Ba8PdPt3 (No. 166)
functional: r2SCAN+rVV10
electric field gradient (EFG) Vzz at platinum nuclei: -3.36 ×10²¹ V/m²
Pt-site field-gradient asymmetry parameter: 0.25

CaY3Ir (No. 11)
functional: DFT (r2SCAN)
electric field gradient (EFG) Vzz at iridium nuclei: -24.1 ×10²¹ V/m²
Ir-site field-gradient asymmetry parameter: 0.42

Ta2RhAu (No. 139)
functional: DFT (r2SCAN)
electric field gradient (EFG) Vzz at tantalum nuclei: 4.77 ×10²¹ V/m²
absolute value of eQV_zz/h at the tantalum nucleus: 366 MHz
frequency of the uppermost Ta NQR line: 78.3 MHz

Hg3CdTe4 (No. 215)
functional: r2SCAN+rVV10
electric field gradient (EFG) Vzz at mercury nuclei: 0.29 ×10²¹ V/m²
Hg-site field-gradient asymmetry parameter: 0.00
absolute value of eQV_zz/h at the mercury nucleus: 2.75 MHz
frequency of the uppermost Hg NQR line: 1.37 MHz

Ca3AuSn3Ge2 (No. 189)
functional: DFT (r2SCAN)
electric field gradient (EFG) Vzz at gold nuclei: -6.02 ×10²¹ V/m²
Au-site field-gradient asymmetry parameter: 0.00

PtCu2Zn (No. 119)
functional: DFT (r2SCAN)
electric field gradient (EFG) Vzz at platinum nuclei: 5.21 ×10²¹ V/m²
Pt-site field-gradient asymmetry parameter: 0.00

RuPd2Pt2 (No. 166)
functional: DFT (r2SCAN)
electric field gradient (EFG) Vzz at platinum nuclei: 7.02 ×10²¹ V/m²
Pt-site field-gradient asymmetry parameter: 0.00

Co3PtAl4 (No. 123)
functional: DFT (r2SCAN)
electric field gradient (EFG) Vzz at platinum nuclei: -0.18 ×10²¹ V/m²
Pt-site field-gradient asymmetry parameter: 0.00
Al-site field-gradient asymmetry parameter: 0.11

Ag4Au4Ga (No. 139)
functional: DFT (r2SCAN)
electric field gradient (EFG) Vzz at gold nuclei: -2.90 ×10²¹ V/m²
Au-site field-gradient asymmetry parameter: 0.66
absolute value of eQV_zz/h at the gold nucleus: 38.4 MHz
frequency of the uppermost Au NQR line: 20.5 MHz

Eu4Os6O19 (No. 197)
functional: DFT (r2SCAN)
electric field gradient (EFG) Vzz at osmium nuclei: 19.6 ×10²¹ V/m²
Os-site field-gradient asymmetry parameter: 0.46
absolute value of eQV_zz/h at the osmium nucleus: 408 MHz
frequency of the uppermost Os NQR line: 211 MHz

MgCoMn3O8 (Cm)
functional: r2SCAN+U
electric field gradient (EFG) Vzz at magnesium nuclei: 0.29 ×10²¹ V/m²
Mg-site field-gradient asymmetry parameter: 0.12
absolute value of eQV_zz/h at the magnesium nucleus: 1.39 MHz
frequency of the uppermost Mg NQR line: 0.415 MHz
electric field gradient (EFG) Vzz at cobalt nuclei: 10.8 ×10²¹ V/m²
Co-site field-gradient asymmetry parameter: 0.92

Ca2Cu4AuAs3 (No. 115)
functional: DFT (r2SCAN)
electric field gradient (EFG) Vzz at gold nuclei: 10.7 ×10²¹ V/m²
Au-site field-gradient asymmetry parameter: 0.00